r2SCAN molecular dynamics run on bare amorphous HfO2 plus 0.8 HF/nm², recoil ejection of HfF from the surface, 27.29 eV recoil of HfF as a whole along the outward surface normal, 5 Hf-O bonds to the surface, Hf 2.00 Å below the highest atom, 1.19 nm² cell, 0 K, single trajectory, departing fragment = kicked atoms plus any ligands still attached, minus any atoms that broke away (remark: a learned potential made the glass) finished: vertical rise of the escaping fragment at 220.3 fs = 6.52 Å, vertical rise of the escaping fragment at 245.8 fs = 7.00 Å, vertical rise of the escaping fragment at 272.8 fs = 7.51 Å
r2SCAN molecular dynamics run on rearranged form of amorphous Al2O3 with OH, then modified (OH replaced by F: 5.4 per nm²), recoil ejection of AlF from the surface, kick along the outward normal to the group AlF as a whole, which has 2 Al-O and 2 Al-F bonds to the surface and whose Al lies 1.39 Å below the highest atom, 1.11 nm² cell at 0 K, one trajectory after a recoil of 12.31 eV, the departing fragment being the kicked atoms with any ligands that hung on them, less any that have broken away (remark: a learned potential made the glass) finished: vertical rise of the escaping fragment at 7.52 fs = 0.53 Å, vertical rise of the escaping fragment at 15.11 fs = 1.02 Å, vertical rise of the escaping fragment at 24 fs = 1.51 Å, vertical rise of the escaping fragment at 35.63 fs = 2.03 Å, vertical rise of the escaping fragment at 51.49 fs = 2.52 Å, vertical rise of the escaping fragment at 73.99 fs = 3.02 Å
r2SCAN molecular dynamics run on (100) surface of MgO, initially bare, where 8.5 O per nm² are each replaced by 2 F, recoil ejection of MgF4 from the surface, kick along the outward normal to the group MgF4 as a whole with ligands that it shared with its neighbours, which has 1 Mg-O and 6 F-Mg bonds to the surface and whose Mg is outermost, 1.41 nm² cell at 0 K, one trajectory after a recoil of 11.25 eV, the departing fragment being the kicked atoms with any ligands that hung on them, less any that have broken away finished: vertical rise of the escaping fragment at 12.87 fs = 0.57 Å, vertical rise of the escaping fragment at 25.16 fs = 1.03 Å, vertical rise of the escaping fragment at 42.96 fs = 1.55 Å, vertical rise of the escaping fragment at 65.77 fs = 2.02 Å, vertical rise of the escaping fragment at 95.77 fs = 2.50 Å, vertical rise of the escaping fragment at 146.77 fs = 3.03 Å
r2SCAN molecular dynamics run on (110) surface of aluminum, initially bare, with 2.2 oxygen atoms added per square nanometer, recoil ejection of AlO from the surface, AlO kicked as a unit along the outward surface normal, shared ligands included, 6 Al-Al, 1 Al-O and 2 O-Al surface bonds, Al 1.29 Å below the topmost atom, 0.90 nm² supercell, T = 0 K, one 8.59 eV recoil trajectory, fragment taken as the kicked atoms with whatever ligands clung to them, less any lost finished: vertical rise of the escaping fragment at 108.7 fs = 3.51 Å, vertical rise of the escaping fragment at 147.5 fs = 5.79 Å, vertical rise of the escaping fragment at 150.5 fs = 5.84 Å, vertical rise of the escaping fragment at 153.5 fs = 5.89 Å, vertical rise of the escaping fragment at 156.5 fs = 5.94 Å
r2SCAN molecular dynamics run on β-Si3N4(0001) with 6.0 Si–H bonds and 6.0 NH groups per nm², recoil ejection of SiH from the surface, 19.9 eV recoil of SiH as a whole along the outward surface normal, 3 Si-N bonds to the surface, Si 1.16 Å below the highest atom, 1.50 nm² cell, 0 K, single trajectory, departing fragment = kicked atoms plus any ligands still attached, minus any atoms that broke away (remark: may be off, as the trajectory didn't conserve energy well) finished: vertical rise of the escaping fragment at 4.74 fs = 0.53 Å, vertical rise of the escaping fragment at 9.6 fs = 1.02 Å, vertical rise of the escaping fragment at 15.49 fs = 1.52 Å, vertical rise of the escaping fragment at 23.19 fs = 2.03 Å, vertical rise of the escaping fragment at 34.41 fs = 2.51 Å, vertical rise of the escaping fragment at 196.7 fs = 3.00 Å
r2SCAN molecular dynamics run on H-terminated Si(110) (one H per surface Si) after addition of 3.2 HCl per nm², recoil ejection of Cl from the surface, kick along the outward normal to the Cl atom, which has 1 Cl-Si bond to the surface and is outermost, 1.25 nm² cell at 0 K, one trajectory after a recoil of 5.304 eV, the departing fragment being the kicked atoms with any ligands that hung on them, less any that have broken away finished: vertical rise of the escaping fragment at 9.88 fs = 0.52 Å, vertical rise of the escaping fragment at 21.43 fs = 1.05 Å, vertical rise of the escaping fragment at 34.54 fs = 1.54 Å, vertical rise of the escaping fragment at 52.14 fs = 2.02 Å, vertical rise of the escaping fragment at 159.94 fs = 2.50 Å, vertical rise of the escaping fragment at 222.37 fs = 3.01 Å